Calculated properties

r2SCAN+rVV10 run on bare TiSi₂ (001) substrate (C54 phase), Ti atom (bonded to 4 O, and to 2 Si of the surface) of intact adsorbed Ti(OiPr)4, coverage = 0.64/nm2 (remark: the thin slab distorts; the surface is metastable, as it has a lower form) finished: Ti-O bond length (min) = 1.85 Å, maximum Ti–O bond length = 2.11 Å, length of the Ti-Si bond to the substrate = 2.67 Å, height relative to the topmost heavy atom of the surface before adsorption = 2.2 Å